monoclinic HfO2 in #14, hafnium-site tungsten neighboring the hafnium vacancy (WHf–VHf), net spin 2 μB at charge +2 and 1 μB at charge +1
functional: DD-r2SCAN
remark: the same atoms are lower as another defect; the pair isn't bound at some charges; such values missed their lab check
luminescence band width at 0 K for capture of an electron by the defect with charge +2: 0.59 eV